First-principles data

Ga₃AsBi₂ (I4̄m2) | BEEF-vdW | near-Fermi-level density of states (DOS, window half-width ≈ 0.2 eV) 0.121 states/eV per atom
Te₄As₃PSe₂ (Cm) | SCAN+rVV10 | volume 26.1 A^3/atom
Ca₂SeH₂ (I4/mmm) | BEEF-vdW | wavenumber of the lowest-lying optical phonon at the Brillouin zone centre (negative if imaginary) 99.64 1/cm
Ra₃SrCa₂Se₃Te₃ (Cm) | r²SCAN | volume 37.0 A^3/atom
ZnTlAsSe (R3m) | r²SCAN | wavenumber of the lowest-lying optical phonon at the Brillouin zone centre (negative if imaginary) 38.75 1/cm | mean phonon thermal conductivity κ_ph at a temperature of 300 K 4.113 W/mK | κ_L (⊥ c, 300 K) 4.291 W/mK | lattice contribution to the c-axis thermal conductivity at room temperature 3.757 W/mK | direction-averaged lattice contribution to the thermal conductivity at room temperature with every element isotopically pure 4.139 W/mK
CdZnSi2Sb3P (P1) | GGA-PBEsol | bulk modulus 60 GPa
In3GaAlAs5 (R3m) | HSE (remark: doubtful: it includes the strain energy of another functional's geometry) | formation enthalpy -0.41 eV atom⁻¹
ordered Mg₂PdSn₀.₅Ge₀.₅ (P6̄m2) | LDA | near-Fermi-level density of states (DOS, window half-width ≈ 0.2 eV) 0.257 states/eV per atom
TiPd2Zn3 (P4mm) | mBEEF | near-Fermi-level density of states (DOS, window half-width ≈ 0.2 eV) 0.438 states/eV per atom | spin polarisation of the electronic states near the Fermi level 0.51 % | largest on-site spin moment 0.560 μB
TaNbMo8 (Cmmm) | r²SCAN (remark: without LO-TO splitting) | top zone-centre optical mode 270 1/cm
W4Cu (I4/mmm) | rev-vdW-DF2 | volume 15.1 A^3/atom
Nb₃MoRu₂ (Cmmm), (001) plane strained biaxially by +1.5% | GGA-PBEsol | volume 15.9 A^3/atom
CsPbTlCl₆ (P312) | HISS | theoretical E_g 3.49 eV
CaPdF₆ (Fm3̄m), at the lattice parameters of SrPdF₆ | HSE | theoretical E_g 4.28 eV
ordered Ta₀.₇₅Nb₀.₂₅AsSe (Pm) | HSE | near-Fermi-level density of states (DOS, window half-width ≈ 0.4 eV) 0.375 states/eV per atom
ordered In₀.₅Ga₀.₅S (I4/mcm) | LDA | volume 21.3 A^3/atom